Q: What does PBE+D3(BJ) give for SnVS4 (P2/m, #10) (+1.6% uniaxial strain parallel to [001])?
A: The longest V–neighbour distance in the first coordination sphere is 2.391 Å and the average transverse strain is -0.491 %.

Q: What does DFT-PBEsol give for VTi5O10 (Amm2, #38) ((001) biaxial strain, ε = +2%)?
A: The longest V–neighbour distance in the first coordination sphere is 2.130 Å and the ε_zz (z normal to the (001) plane) is -2.952 %.

Q: What does DFT-PBEsol give for VCa2N3 (C2/c, #15) ((001) biaxial strain, ε = +1.5%)?
A: The longest V–neighbour distance in the first coordination sphere is 1.863 Å and the ε_zz (z normal to the (001) plane) is -0.878 %.

Task: estimate the DFT-r2SCAN result for Sn3AlV12 (Pmmm, #47) (pressurized to 20 GPa).
Answer: longest V–neighbour distance in the first coordination sphere 2.967 Å and change in cell volume -9.041 %